First-principles data

crystal & functional & remark & harmonic ΔG$_{ads}$ at 200 °C, 10 Pa [eV] & harmonic ΔG$_{ads}$ at 300 °C, 10 Pa [eV] & harmonic ΔG$_{ads}$ at 400 °C, 10 Pa [eV] \\
\hline
MoOBr$_3$ on the (110) surface of molybdenum & RPBE//rev-vdW-DF2 & the same calculation in rev-vdW-DF2 missed its lab check on binding energies & -2.17 & -1.86 & -1.56 \\
CFCOH on the (0001) surface of ruthenium & RPBE//rev-vdW-DF2 & the same calculation in rev-vdW-DF2 missed its lab check on binding energies & -2.16 & -1.87 & -1.59 \\